Relaxed structures from a DFT study of Si on Ge's site next to a vacancy of Ge in GeO2 (P42/mnm)

They can include metastable forms, forms that only their symmetry keeps from distorting, and reference structures, such as a clean host or a free molecule. Many lattices were held, and may come from another functional. Learned potentials proposed many of the starting structures, and made any amorphous part.

A supercell with the defect (46 Ge, 96 O and 1 Si atoms, charge -3, net moment 1 μB), relaxed in HSE06:
143
Lattice="0 8.8233 8.6103 8.8233 0 -8.6103 0 8.8233 -8.6103" pbc="T T T"
O 7.468 7.481 -14.358
O 7.973 5.258 -12.9
Ge 6.616 6.619 -12.917
O 5.254 7.973 -12.9
O 7.91 9.637 -12.905
Ge 6.619 11.01 -12.92
O 7.467 7.471 -11.473
Ge 4.406 8.83 -11.454
O 5.749 10.184 -11.474
O 7.474 11.877 -11.49
Ge 8.821 13.234 -11.506
O 7.975 9.684 -10.05
O 5.312 12.413 -10.066
O 7.969 14.09 -10.053
O 7.978 5.261 -10.029
Ge 6.616 6.619 -10.045
O 5.26 7.977 -10.026
O 3.553 9.669 -10.033
Ge 6.623 11.04 -10.047
O 1.291 9.924 -8.763
O 7.43 3.063 -8.621
Ge 4.412 4.411 -8.609
O 5.759 5.754 -8.625
O 3.062 7.436 -8.613
O 7.482 7.479 -8.626
Ge 4.403 8.845 -8.564
O 5.796 10.184 -8.62
O 7.49 11.886 -8.61
Ge 8.82 13.228 -8.619
O 7.984 0.821 -7.275
O 0.781 7.942 -7.252
Ge 6.638 2.189 -7.187
O 5.259 3.55 -7.174
O 3.548 5.26 -7.176
O 7.922 5.322 -7.17
Ge 2.175 6.645 -7.182
Ge 6.62 6.618 -7.174
O 5.327 7.916 -7.17
O 3.626 9.61 -7.178
O 7.978 9.685 -7.17
Ge 6.598 11.045 -7.172
O 5.296 12.407 -7.179
O 7.974 14.087 -7.178
Ge 6.606 15.43 -7.165
O 5.761 1.333 -5.754
Ge 4.391 8.846 -5.779
Ge 0.062 8.871 -5.761
O 7.45 3.032 -5.744
O 3.055 3.058 -5.74
Ge 4.414 4.418 -5.744
O 1.338 5.75 -5.748
O 5.76 5.757 -5.726
O 3.031 7.449 -5.741
O 7.488 7.485 -5.719
O 1.291 10.109 -5.678
O 5.8 10.183 -5.726
O 3.116 11.945 -5.65
O 7.491 11.888 -5.737
Ge 4.349 13.177 -5.729
Ge 8.82 13.235 -5.735
O 5.76 14.585 -5.73
Ge 2.202 11.02 -4.479
O 3.558 0.858 -4.297
Ge 2.205 2.207 -4.286
O 0.853 3.556 -4.296
O 5.264 3.551 -4.31
O 3.555 5.265 -4.308
O 7.967 5.266 -4.323
Ge 2.188 6.614 -4.307
Ge 6.628 6.622 -4.307
O 0.813 7.903 -4.29
O 5.27 7.964 -4.32
O 3.577 9.658 -4.312
O 7.981 9.691 -4.282
Ge 6.617 11.044 -4.298
O 0.839 12.401 -4.311
O 5.328 12.418 -4.272
O 3.588 14.155 -4.268
Ge 2.214 15.448 -4.294
O 3.067 3.071 -2.882
Ge 4.418 4.416 -2.87
O 1.362 5.742 -2.86
O 5.773 5.771 -2.879
O 3.052 7.472 -2.879
O 7.486 7.474 -2.857
Ge 0.017 8.84 -2.885
Ge 4.409 8.822 -2.896
O 1.352 10.174 -2.891
O 5.771 10.17 -2.866
O 3.058 11.881 -2.881
Ge 4.392 13.214 -2.872
O 1.336 14.615 -2.854
O 5.766 14.591 -2.857
Ge 0.003 4.401 -2.844
O 7.491 11.858 -2.848
O 3.034 16.321 -2.844
O 3.592 5.314 -1.455
Ge 2.205 11.029 -1.487
Ge 2.257 2.261 -1.358
O 0.835 3.538 -1.415
Ge 2.215 6.621 -1.436
Ge 6.612 6.616 -1.427
O 0.86 7.974 -1.44
O 5.265 7.971 -1.444
O 7.93 9.617 -1.367
O 3.558 9.67 -1.448
Ge 6.611 11.012 -1.424
O 0.848 12.385 -1.449
O 5.259 12.372 -1.434
O 3.551 14.084 -1.433
Ge 2.209 15.434 -1.418
O 0.818 16.819 -1.347
O 3.086 3.092 -0.075
Ge 4.335 4.337 0.001
Ge 0.014 4.407 0.041
O 1.36 5.792 -0.008
O 5.776 5.777 0
O 3.06 7.489 0
O 7.492 7.497 0
Ge 0 8.824 -0.001
Ge 4.401 8.821 -0.007
Si 8.742 8.764 0.013
O 1.354 10.179 -0.012
O 5.732 10.172 0.004
O 3.055 11.879 -0.012
O 1.347 14.564 -0.003
O 0.779 3.602 1.417
O 3.582 5.299 1.433
Ge 2.219 6.599 1.439
O 0.862 7.977 1.441
O 5.259 7.972 1.432
O 3.549 9.679 1.436
Ge 2.205 11.031 1.425
O 0.855 12.377 1.434
Ge 0.03 4.38 2.828
O 1.357 5.796 2.884
O 3.059 7.493 2.876
Ge 0 8.824 2.883
Ge 4.409 8.821 2.875
O 1.352 10.178 2.877
O 0.863 7.99 4.335
Ge 0.005 8.856 5.779
O 1.359 10.19 5.771
